Computed values

| Crystal | Space group | Case | Method | Remark | Result |
|---|---|---|---|---|---|
| VGeSi | F222 | - | PET-OMat-S (machine-learned potential) | - | lowest optical phonon at the zone centre (negative if imaginary) 129.6 cm⁻¹ |
| CdZnSe2 | P3m1, no. 156 | - | PBEsol | - | elastic Debye temperature 215.2 K |
| WMoS2Se2 | P-6m2, no. 187 | under biaxial strain of -3% in the (0001) plane | PBE+D3(BJ) | without LO-TO splitting | highest zone-center phonon 469 cm⁻¹ |
| Hf4CdSnC2 | P-6m2, no. 187 | - | LDA | - | density of states within about 0.2 eV of the Fermi level 0.363 states/eV per atom |